Within r2SCAN meta-GGA, Sc₂Ir₅GeSi₂ (P4/mbm) is found to have an interband ε2 (0.5 eV) of 43, an interband ε2 (0.75 eV) of 21, an interband ε2 (1 eV) of 15, an interband ε2 (1.25 eV) of 13, an interband ε2 (1.5 eV) of 13 and an interband ε2 (2 eV) of 14. SrScPd₂ (P4/mmm) was studied in r2SCAN meta-GGA, where its width of hyperbolic range equals 0.00 eV and its mean interband ε2 from 800 to 2500 nm equals 25. ordered CaTe₀.₂₅Se₀.₇₅ (P2/c) was studied in r2SCAN+rVV10, where its electron mass (at 5° from [101]) equals 0.39 m_e and its electron mass (across that direction) equals 0.40 m_e. CaRhPtGa₂ (I-4m2) was studied in r2SCAN meta-GGA, where its electrons per atom (filled shells, Rh 4d) equals 8.5, its band centre from the Fermi level (filled shells, Rh 4d) equals -2.40 eV, its electrons per atom (filled shells, Pt 5d) equals 9.0, its band centre from the Fermi level (filled shells, Pt 5d) equals -3.67 eV, its electrons per atom (filled shells, Ga 4s) equals 1.3 and its band centre from the Fermi level (filled shells, Ga 4s) equals -6.93 eV. ordered NbRuSb₀.₅As₀.₅ (Pm) was studied in r2SCAN meta-GGA, where its energy above hull equals 18 meV/atom, its cohesive energy equals 5.69 eV/atom, its density equals 8.76 g/cm³ and its formation energy with spin-orbit coupling equals -0.546 eV/atom. Within r2SCAN meta-GGA, Ca₂RuPtN (P4/mmm) is found to have an electrons per atom (filled shells, Ru 4d) of 7.1, a band centre from the Fermi level (filled shells, Ru 4d) of -2.16 eV, an electrons per atom (filled shells, Pt 5d) of 9.5, a band centre from the Fermi level (filled shells, Pt 5d) of -2.41 eV, an electrons per atom (filled shells, N 2p) of 4.2 and a band centre from the Fermi level (filled shells, N 2p) of -4.57 eV. Within r2SCAN meta-GGA, CaEu₃Nb₂O₉ (P-3m1) is found to have a distance to the next valence band of its spin of 0.00 eV. Within r2SCAN+U, SrPuIrO₆ (P-31c) is found to have a net magnetic moment of 0.0 μB per atom.